| crystal | symmetry | theory | result | observed |
|---|---|---|---|---|
| Hf2ZrPd3 | Cmmm | r2SCAN | log moment slope with log volume 3.24; hydrostatic bulk modulus 147 GPa | - |
| hexagonal Cl9Tl3W2 | P63/mmc | r2SCAN+U+rVV10 | bulk modulus 22 GPa | - |
| trirutile magnesium antimonate | - | r2SCAN shifted to the HSE06 gap | refractive index at long wavelengths 1.89; electronic permittivity 3.58; refractive index at 589 nm 1.92; birefringence at long wavelengths 0.081; birefringence at 589 nm 0.080; Abbe number 37 | refractive index = 1.885 (bystromite, at 589 nm) |
| monoclinic AmNa5O6 | C2/m | r2SCAN | mean Bader charge (Na) 0.87 e; mean Bader charge (Am) 2.51 e; mean Bader charge (O) -1.14 e | - |
| Pd6Zn2Si | P-62m | HSE06 | calculated band gap 0.00 eV | - |
| tetragonal NbPd2Zn | P4/mmm | r2SCAN | plasma frequency 5.56 eV; rms Fermi velocity 6.15 ×10⁵ m/s; resistivity times mean free path 10.7 ×10⁻¹⁶ Ω m²; lowest plasma frequency 5.46 eV; highest plasma frequency 5.60 eV; resistivity times mean free path along best axis 10.1 ×10⁻¹⁶ Ω m² | - |
| CsRb2Cd2Cl7 | I4/mmm | r2SCAN+rVV10 | energy above hull 7 meV/atom; cohesive energy 3.11 eV/atom; density 3.61 g/cm³ | - |
| tetragonal Sc2TiZn | P4/mmm | r2SCAN | largest spin moment within a sphere 1.21 μB | - |